Calculated properties

crystal; space group; case; theory; result; experiment
WAl4; Cm; compare: mixture; DFT-LDA; "DFT-LDA atomic volume 15.50 Å^3/atom; formation energy in the local density approximation -0.158 eV atom⁻¹"; -
chalcopyrite CdGeAs2; I-42d; -; r2SCAN+rVV10; formation enthalpy -0.13 eV atom⁻¹; formation enthalpy -64.8 kJ/mol